Simulation summary

[GFN1-xTB (tight binding)] GeSi2 (Imma), -1% uniaxial strain along [010]: strain energy E_s = 0.821 meV/atom, uniaxial stress (tension positive) = -1.165 GPa
[MACE-MPA-0+D3(BJ) (machine-learned potential)] Mg2BrI3 (Pm, No. 6), [010] axis strained uniaxially by +1.5%: strain energy E_s = 1.012 meV/atom, uniaxial stress (tension positive) = 0.652 GPa
[DFT-HSE06] Ba2Te2SeS (P1, No. 1), (001) biaxial strain, ε = -2.4% (remark: doubtful): strain energy E_s = 7.795 meV/atom
[PET-OMat-S (machine-learned potential)] YWN3 (Pm, No. 6), (001)-plane biaxial strain: +2.4%, cell clamped out of plane: strain energy E_s = 14.36 meV/atom, average in-plane stress (tensile positive) = 5.764 GPa